Within DFT-r2SCAN, a random alloy of Pd0.238Mg1.762Si (Fm-3m) is found to have a volume of 20.4 Å³/atom.
Li on Sr's site in Sr2ZnMoO6 (I4/m) (in the growth that favours it most) was studied in r2SCAN with HSE06 band edges (remark: further charges may be stable), where its formation energy with Fermi level at valence band top (charge +1) equals 1.70 eV and its formation energy with Fermi level at valence band top (charge -1) equals 3.62 eV.
Within r2SCAN on a learned potential's paths, Pd migration by the vacancy mechanism in Cr2Pd6Cu (Fmmm) (path: the easiest) is found to have a migration barrier of 1.06 eV.
Within DFT-HSE06, Sb on Ga's site in Sr2GaSbO6 (I4/m) (remark: further charges may be stable) is found to have a transition level above valence band (+2/+1) of 3.18 eV, a transition level below conduction band (+2/+1) of 0.05 eV, a transition level above valence band (+1/0) of 3.22 eV and a transition level below conduction band (+1/0) of 0.01 eV.